{"compound": "NbWS4", "space_group": "P-6m2", "system": "W_{i}⁰, 24-atom supercell, referenced to the pure elements", "method": "DFT-LDA", "remark": "doubtful: it includes the strain energy of another functional's geometry", "formation energy [eV]": 0.04}
{"compound": "MnPtSb", "space_group": "F-43m", "system": "(110) surface, 6.5 Å film", "method": "GGA-PBEsol", "maximum site-projected spin moment [Bohr magnetons]": 3.905}